Simulation summary

compound & symmetry & case & method & result \\
\hline
orthorhombic YMn₂B₆(121) surface & #71 & - & r2SCAN & r2SCAN-calculated energy of nondissociative adsorption of H₂ -0.17 eV \\
wadeite-type Rb₂TiSi₃O₉(101̄0) surface & - & - & r2SCAN & adsorption energy of H₂O calculated with this run's functional -0.73 eV \\
orthorhombic Rh₅Ge₃(100) surface & #55 & - & r2SCAN & surface formation energy 1.58 J/m^2 \\
orthorhombic Ca₄AuCd₃ & #25 & - & r2SCAN & D_calc 5.06 g cm⁻³; energy above the convex hull of competing phases 41 meV per atom; E_coh 2.32 eV/atom; D(E_F) 0.79 per eV per atom \\
tetragonal Cu₂MgSiTe₄ & #121 & - & HSE06 & calculated band gap 1.64 eV \\
cubic ordered Hf₀.₂₅Zr₀.₇₅C & #221 & magnesium dissolved at low concentration & r2SCAN & E_sol(Mg) 2.53 eV; ΔH_sol(Mg) at saturation 2.53 eV; misfit volume of Mg 0.4 Å3 \\
hexagonal Sc₂NS & #194 & - & r2SCAN & D_calc 3.93 g cm⁻³; energy above the convex hull of competing phases 36 meV per atom; E_coh 6.07 eV/atom; D(E_F) 0.42 per eV per atom \\
orthorhombic AuGeTe & #31 & - & r2SCAN+D4 & average volume per atom 25.9 Å³ per atom \\